PBE0-D3(BJ)//ωB97X-D3(BJ) gives the ligand-exchange pathway from SiHCl$_3$ + AlH$_3$ to SiH$_2$Cl$_2$ + AlH$_2$Cl in the gas phase (remark: not checked against measurements) a singlet TS enthalpy relative to isolated reactants (T = 298 K) of -7.6 kJ/mol.

hybrid DFT (HSE06) predicts that interstitial H in a-InGaZnO$_4$ cooled at a rate of 270 K ps⁻¹ (Δμ = 0 relative to ½H$_2$, E$_F$ = CBM, sample 8 with 168 atoms) (remark: a learned potential made the glass; not checked against measurements) has an E$_f$ at the most stable site (q = +1) of -0.93 eV and a minimum E$_{form}$ over sites (q = -1, non-hydride structures omitted at q = -1) of 0.73 eV.

ωB97X-D3(BJ) gives the gas-phase reaction Si(CH3)3(OCH3) + cyclo[NHSiH2NHSiH2] → Si(CH3)3(cyclo[NSiH2NHSiH2]) + CH3OH (second reactant: a molecular model of a silazane ring of two Si; surface modeled: silicon nitride) a newly formed Si–N bond distance in product 1 of 1.73 angstrom, a Mayer bond order of the new Si-N bond in the first product of 1.06, a Si Hirshfeld charge (reaction site, first product) of 0.43 e, a d(H–O) of the new bond in the second product of 0.96 angstrom and a H-O Mayer BO (bond formed, product 2) of 0.98.

r²SCAN+rVV10 predicts that MeOH adsorbed on aminated monoclinic HfO2(001), with 3.8 bridging NH2 and 3.8 bridging OH per nm² (coverage 0.95 per nm², intact) (remark: the surface is metastable, as it has a lower form) has a Bader charge on the adsorbate (net, positive for electron loss) of 0.00 e and a shift in the local vacuum level above the surface upon adsorption of -0.51 eV.

PBEsol on rescaled r²SCAN geometries gives mode I cleavage on (101) in In [I4/mmm] (body-centred tetragonal structure, cut between atomic planes 2.72 Å apart) (remark: not checked against measurements; in r2SCAN the structure is unstable, or nearly so, even before it's strained) a Griffith work of fracture after relaxation in a 1×1 in-plane cell (both fracture surfaces together) of 0.849 J/m2, an ideal work of separation W$_{sep}$ to create two unrelaxed surfaces of 0.849 J/m2 and an ideal cleavage strength (rigid separation, estimated at the opening where the r2SCAN stress peaks) of 5.33 GPa.

RPBE + Boltzmann transport predicts that AlB2-type VB2 [P6/mmm] (remark: the same calculation in r2SCAN missed its lab check) has an electron mean free path λ along a at 295 K, from the ρλ product and the phonon-limited resistivity of 8.25 nm, an electron mean free path in the c direction at 295 K, as the ρλ product over the electron-phonon resistivity of 8.98 nm, a current-weighted electron MFP along a at 295 K of 8.77 nm and a current-weighted electron mean free path along the c axis at 295 K of 9.42 nm.

B2GP-PLYP-D3(BJ)//ωB97X-D3(BJ) gives the reaction WO$_2$H$_2$(g) + e⁻ → WO$_2$H⁺(g) + H(g) + 2e⁻ (remark: not checked against measurements) a thermochemical threshold at 0 K of 12.19 eV.

ωB97M-V//ωB97X-D3(BJ) predicts that gaseous InMe(OSiMe3)⁻ (anion of: methyl(trimethylsiloxo)indium) has a spin multiplicity of the lowest electronic state of 1.

HSE06 ΔSCF on r²SCAN geometries predicts that an O atom (of a hydroxyl; neighbours Zn at 2.04 Å (which has 4 O), Zn at 2.06 Å (3 O), Zn at 2.10 Å (5 O); H at 0.970 Å; 0.97 Å from the defect) at interstitial H (charge -1; as a hydroxyl; nearest metals Zn at 2.5 Å, Zn at 2.5 Å, Zn at 2.6 Å, Zn at 2.6 Å and In at 2.7 Å) in amorphous InZnO_x (In/Zn = 1/2) (remark: a learned potential made the glass; it may ionize in a larger cell; metals trap two of the electrons, and in HSE06 such forms are almost never as stable as charge +1; without the cell's charged background, about 0.2 eV higher per unit of positive charge) has a ΔE$_B$(O 1s) with respect to the pristine-film O average of 1.43 eV.

rev-vdW-DF2//r²SCAN+rVV10 gives (cyclopentadienyl)tris(dimethylamido)hafnium adsorbed on a full inhibitor layer of iodoethane (bound by EtI → C2H4* + I* + ½ H2; 2.5 per nm²) on clean Ru(0001) (cell footprint 1.57 nm²) (remark: not checked against measurements) a molecular adsorption energy (negative if bound) of -0.75 eV.

ωB97M-V//ωB97X-D3(BJ) gives the ligand-exchange pathway from CuCl + AlH(CH$_3$)$_2$ to CuH + Al(CH$_3$)$_2$Cl in the gas phase (remark: not checked against measurements) a Δ$_r$H(298 K) of -52.1 kJ/mol, a free enthalpy of reaction Δ$_r$G at 100 °C and 1 bar of -48.7 kJ/mol, a free enthalpy of reaction Δ$_r$G at 200 °C and 1 bar of -47.8 kJ/mol, a free enthalpy of reaction Δ$_r$G at 300 °C and 1 bar of -46.9 kJ/mol and a free enthalpy of reaction Δ$_r$G at 400 °C and 1 bar of -46.0 kJ/mol.

optB88-vdW//rev-vdW-DF2 gives the CH$_2$C(CH)CH$_2$ adsorbate on the Al/Ir-terminated IrAl(110) facet (remark: the same calculation in rev-vdW-DF2 missed its lab check) a formation energy ΔE$_f$ with respect to gaseous CH$_4$ and H$_2$ of 4.18 eV.

PBE0-D3(BJ)//ωB97X-D3(BJ) predicts that the gas-phase dissociation CHBr3 → CHBr2 + Br (remark: not checked against measurements) has a bond dissociation energy at 0 K of 2.48 eV.

rev-vdW-DF2 predicts that one Ir atom on a perfect, vacancy-free 1H-NbS$_2$ ML sheet (freestanding) (adsorbed state, 48-atom supercell of the sheet) has a work function Φ from the vacuum level on the atom's side of 5.97 eV.

CCSD(T)//ωB97X-D3(BJ) gives the gas-phase dissociative electron attachment e⁻ + TeMe(vinyl) → Te(vinyl) + CH3⁻ (remark: not checked against measurements) a thermochemical threshold at 0 K of 2.16 eV.

r²SCAN on r²SCAN+rVV10 geometries gives a Si atom (in F2Si; bonded to 2 F, and to 2 Si of the surface) of reacted SiF2 (inserted into a surface Si-Si bond) on Si(100)-(2×1), with one H on each dimer atom (coverage 0.85 per nm²) (remark: other products may be lower) a ground-state q$_{Bader}$(Si) of 1.62 e, a QTAIM charge of Si in the presence of the core hole, including the hole's charge of 0.89 e and a screening electrons gained by the adsorbate with the core hole (Bader count, which overstates charge transfer) of 1.50.

ωB97M-V//r²SCAN+rVV10 predicts that the reaction Ga* + 3 F* + 3 HCl(g) → Ga vacancy + GaCl3(g) + 3 HF(g) at a top Ga atom (originally bonded to 5 F) on amorphous GaF3 (1.39 nm² cell) (remark: r2SCAN+rVV10 missed its lab check on which materials etch; one site of one small amorphous model) has a ΔE$_{rxn}$ per atom removed (overall reaction) of 1.80 eV.

r²SCAN+rVV10 gives a single Cu adatom on the Mo(110) surface whose outermost layer is one-quarter W (remark: not checked against measurements; the added element's arrangement is assumed) an E$_d$ (hopping, easiest direction) of 0.350 eV.

ωB97M-V/SMD//B3LYP-D4 with no outer waters predicts that aqueous [GeF3(OH)3]²⁻ (octahedral, singlet) has an orbital energy of the HOMO of -10.192 eV, an E(LUMO) (may correspond to a diffuse state) of 0.874 eV, a continuum solvation free energy ΔG$_{solv}$ of -917.7 kJ/mol and a dipole moment relative to the centre of mass of 3.84 D.

DFT-PBEsol gives lattice diffusion of H in fcc Al (remark: the same calculation in r2SCAN missed its lab check) an activation energy for diffusion (including any defect formation energy) of 0.17 eV.

B3LYP-D4/C-PCM with no outer waters predicts that aqueous-phase [MoCl$_5$(H$_2$O)]− (spin-1 octahedral complex) has a highest harmonic vibrational frequency of 3786 cm⁻¹.

DFT-PBEsol gives diffusion of hydrogen atoms along the Σ9 coincidence-site-lattice symmetric tilt boundary (221)[1$\bar{1}$0] in fcc rhodium (remark: the same calculation in r2SCAN missed its lab check) a substitutional H energy relative to the most stable H site there of 1.46 eV and a ΔE(H_i) relative to the most stable H state there of 0.00 eV.

ωB97X-D3(BJ) predicts that gaseous TeH(CF3)⁺ (doublet, cation of: hydrido(trifluoromethyl)tellurium) has a r(Te-H) of 1.658 angstrom, a r(Te-C) of 2.231 angstrom and an angle C-Te-H of 91 degrees.

r²SCAN+rVV10 predicts that anatase TiO$_2$ co-doped with 1 La substituting for Ti and 1 interstitial H per 8 formula units (space group P1, fully optimized lattice, most stable atomic arrangement found) (remark: not checked against measurements) has a mean distance between titanium and its coordinating neighbours of 1.940 angstrom, a shortest Ti–ligand distance of 1.826 angstrom, an effective coordination number of Ti of 5.7, a largest deviation of Ti from its ideal lattice site of 0.34 angstrom, a mean distance between lanthanum and its coordinating neighbours of 2.354 angstrom and a shortest La–ligand distance of 2.250 angstrom.